DFT results

transition state of the gas-phase reaction Hf(CH3O)(MeCp)2(CH3) + SiH3NHSiH3 → Hf(N(SiH3)2)(MeCp)2(CH3) + CH3OH, singlet path; second reactant: a molecular model of an imide bridge; surface modeled: silicon nitride by ωB97X-D3(BJ) => d(H–O) of the forming bond 1.17 Å, Mayer's bond order for the nascent hydrogen-oxygen bond 0.48
H-covered Si(100)-p(2×1) with all dimers doubly occupied (one H per dimer Si), surface Si atom (bonded to 3 Si, and to Al of the adsorbate; 0.1 Å above the adsorbate-free surface's top heavy atom) beside reacted Al(NMe2)3 (turned into C6H19AlN3 (with H from the slab, on Si)), coverage 0.85 per nm² by HSE06 ΔSCF on r2SCAN+rVV10 geometries (remark: its lab check passed, but had no case like this; other products may be lower) => Si 2p3/2 BE (vs. E<sub>vac</sub> of the adsorbate-free surface, one-point calibration to experiment) 103.60 eV, Si 2p3/2 chemical shift referenced to the substrate's own Si 2p3/2 line -0.31 eV
single gas-phase pair of neutral Ar and Au atoms, lowest electronic state found by scalar-relativistic r2SCAN => HOMO energy at 0.7 Å -2.98 eV, HOMO energy at 0.8 Å -3.41 eV, HOMO energy at 0.9 Å -3.51 eV, HOMO energy at 1 Å -3.59 eV, HOMO energy at 1.1 Å -3.65 eV, HOMO energy at 1.2 Å -3.70 eV
gaseous MoCl3, name: molybdenum trichloride by ωB97M-V//ωB97X-D3(BJ) => proportion of Mo 4d character in the vertically ionised molecular orbital 70 %, proportion of Cl 3p character in the vertically ionised molecular orbital 28 %, r.m.s. radius of the orbital that loses an electron on vertical ionisation 1.6 Å